r²SCAN predicts that Al1 In1 P1 Sb1 (P-4m2) has a calculated direct gap Eg,dir of 0.550 eV.

GGA-PBE predicts that O6 Sr2 Ti1 Zr1 (P4mm) has a calculated direct gap Eg,dir of 2.584 eV.

LDA gives Ga5 In1 N6 (P31m) a calculated direct gap Eg,dir of 1.520 eV.

r²SCAN predicts that BaSe (Fm-3m) (on the lattice of BaS) has a calculated direct gap Eg,dir of 2.332 eV. Experimentally, unstrained BaSe (NaCl type, Fm-3m) has a smallest direct gap of 3.66 eV (single crystal, 2 K, direct gap at X point).

r²SCAN predicts that Cd1 Hg2 Te5 Zn2 (Imm2) has a calculated direct gap Eg,dir of 0.493 eV.

GW (G0W0 from PBE) gives Ge2TeSe (Pmc21) a calculated direct gap Eg,dir of 0.776 eV.

HSE06@PBE gives AlB2P3 (Cmcm) a calculated direct gap Eg,dir of 1.356 eV.

GW (G0W0 from PBE) gives wurtzite GaN (P63mc) a calculated direct gap Eg,dir of 3.094 eV. Experiment gives GaN (P63mc) a band gap of 3.39 eV (2H, 300 K).